Computed values

At the PBE+U level, NaLaCo2F8 (I422) shows an a of 5.538 Å and a length of lattice vector c of 10.87 Å. According to PBEsol, NaTlO (P6₃mc) (-0.5% biaxial strain parallel to (0001)) has an a of 3.450 Å, a length of lattice vector c of 11.42 Å, a ρ of 6.864 g/cm^3, an average nearest-neighbor distance of 2.344 Å, a distance from thallium to the closest atom in its first coordination shell of 2.448 Å and a longest center-to-vertex distance in the Tl coordination polyhedron of 2.448 Å. At the PBE level, TiRuV₄W₂O₂₀ (Pm) shows an a of 6.860 Å, a length of lattice vector b of 5.495 Å, a length of lattice vector c of 11.82 Å, a ρ of 3.879 g/cm^3, an average nearest-neighbor distance of 1.754 Å and a conventional unit-cell parameter β of 92.27 deg. According to PBE+D3(BJ), BiSbSe₃ (R3m) has an a of 4.085 Å, a length of lattice vector c of 28.23 Å, a ρ of 6.932 g/cm^3 and an average nearest-neighbor distance of 2.865 Å. According to PBEsol, SnGeSi₂O₈ (Immm) has an a of 5.751 Å, a length of lattice vector b of 6.153 Å, a length of lattice vector c of 6.313 Å, a ρ of 5.583 g/cm^3, an average nearest-neighbor distance of 1.826 Å and a distance from oxygen to the closest atom in its first coordination shell of 1.785 Å. At the PBE level, CuAg₃O₂ (R3̄m) shows an a of 6.998 Å, a length of lattice vector c of 7.305 Å, a ρ of 6.740 g/cm^3 and an average nearest-neighbor distance of 1.965 Å. At the PBE level, In₂Ga₃As₅ (R3m) shows an a of 4.190 Å, a length of lattice vector c of 51.49 Å, a ρ of 5.175 g/cm^3 and an average nearest-neighbor distance of 2.535 Å. According to rVV10, a 2D slab of SnSb₂Se₂Te₂ has an a of 4.249 Å, an average nearest-neighbor distance of 2.975 Å and a vertical height h between the lowest and highest atoms of 11.28 Å.